First-principles data

| Crystal | Space group | Method | Result |
|---|---|---|---|
| Mg4GeSe5 | I4/m | GGA-PBEsol | E<sub>form</sub> -1.05 eV atom⁻¹ |
| rubidium copper sulfide (RbCu<sub>4</sub>S<sub>3</sub>) | #123 | GGA-PBEsol | bulk modulus B 52 GPa |
| Mg2Zn3S4Se | I-4m2 | PBE0+SOC | calculated minimum direct band gap 4.088 eV |
| barium molybdenum oxide (Ba<sub>3</sub>MoO<sub>6</sub>) | #12 | MACE-MPA-0 (machine-learned potential) | mean atomic volume 17.6 Å³ per atom |